Calculated properties

LaNi2H6 in P6/mmm, no. 191 was studied in DFT-r2SCAN, where its ΔH_f equals -0.46 eV atom⁻¹.
PbNbTe2 in P-6m2, no. 187 was studied in r²SCAN+rVV10, where its ΔH_f equals -0.43 eV atom⁻¹.
Within DFT-r2SCAN, KLaSn2O6 in Pmn21 is found to have a ΔH_f of -2.35 eV atom⁻¹.
LaAuSn in P-6m2, no. 187 was studied in DFT-r2SCAN, where its ΔH_f equals -0.91 eV atom⁻¹.
Rb3Cu3Sb2 in R-3m, no. 166 was studied in DFT-HSE06, where its ΔH_f equals -0.31 eV atom⁻¹.
germanium tetrachloride in P-43m, no. 215 was studied in rev-vdW-DF2, where its ΔH_f equals -1.03 eV atom⁻¹.
Within DFT-HSE06, Li3NbO4 in C2 is found to have a ΔH_f of -2.50 eV atom⁻¹.
Within DFT-PBEsol, PbBiO2F in P222_1, no. 17 is found to have a ΔH_f of -1.51 eV atom⁻¹.
SrNi2As2 in I4/mmm was studied in DFT-r2SCAN, where its ΔH_f equals -0.73 eV atom⁻¹.
Within DFT-PBEsol, LiGa2 in Imma, no. 74 is found to have a ΔH_f of -0.25 eV atom⁻¹.
Within DFT-r2SCAN, Nb2In7C in R-3m, no. 166 is found to have a ΔH_f of -0.17 eV atom⁻¹.
Within r²SCAN+rVV10, Cs2SiSbP in P-1 is found to have a ΔH_f of -0.55 eV atom⁻¹.